{"formula": "CmS2", "sg": "P2_1/m", "xc": "DFT (LDA)", "total magnetic moment per atom [μB/atom]": 0.00}
{"formula": "As2Ga5Sb3", "sg": "I-4m2", "xc": "evGW0@r2SCAN", "calculated band gap [eV]": 0.98}
{"formula": "Fe7Ni", "sg": "Fm-3m", "xc": "OFR2", "remark": "not the ground state", "DOS near EF (about ±0.2 eV) [states/eV per atom]": 1.113, "spin polarization near the Fermi level [%]": -74.04, "max. atomic spin moment ms [μB]": 2.657}
{"formula": "As3Mn4Ru8Sb", "sg": "Pm-3m", "case": "under uniaxial strain of -1.5% in the [001] direction", "xc": "PBEsol+SOC", "DOS near EF (about ±0.4 eV) [states/eV per atom]": 0.616, "max. atomic spin moment ms [μB]": 3.395, "maximum on-site orbital magnetic moment (absolute value) [μB]": 0.041}
{"formula": "Hg2Pb4SeTe5", "sg": "Cm", "xc": "DFT-PBEsol", "formation energy from the elements [eV atom⁻¹]": -0.19}
{"formula": "CoInRuZr", "sg": "F-43m", "xc": "HISS", "remark": "doubtful", "calculated direct gap Eg,dir [eV]": 0.377}
{"formula": "RuCoNi2Si8", "sg": "R-3m", "case": "at 6 GPa", "xc": "DFT-r2SCAN", "DOS near EF (about ±0.4 eV) [states/eV per atom]": 0.234}
{"formula": "Co2Lu4NiZn", "sg": "R-3m", "case": "constrained to the Sc4Co2NiZn lattice", "xc": "mBEEF", "calculated band gap [eV]": 0.00}